Computed values

According to LDA, the silver antimonide Ag$_{3}$Sb$_{11}$ (space group Cm) (remark: doubtful) has a hole effective mass (harmonic mean over directions) of 0.549 m_e.
According to PBEsol, the sodium lithium strontium telluride NaLi$_{3}$Sr$_{2}$Te$_{4}$ (space group Cm) has a hole effective mass (harmonic mean over directions) of 0.442 m_e, a VRH shear modulus G of 16.96 GPa, a VRH Young's modulus of 42.70 GPa, a Poisson's ratio from the Hill-averaged bulk and shear moduli of 0.259 and a speed of sound (longitudinal, polycrystalline) of 3.552 km s⁻¹.
At the optB88-vdW level, Ge1 Se1 Sn4 Te4 (space group I4mm) shows a hole effective mass (harmonic mean over directions) of 0.131 m_e.
According to PBEsol, the potassium cadmium zirconium oxide K$_{2}$CdZrO$_{4}$ (space group I-4) (remark: doubtful) has a hole effective mass (harmonic mean over directions) of 2.879 m_e.